First-principles data

Sc3Cu2ZnN (No. 227) was studied in PBEsol, where its density ρ equals 5.62 g/cm³, its ΔE vs. competing phases equals 6 meV/atom and its DOS at EF equals 0.81 per eV per atom. Within r2SCAN+U, FeTi11O24 (No. 71) is found to have a density ρ of 4.27 g/cm³ and a ΔE vs. competing phases of 30 meV/atom.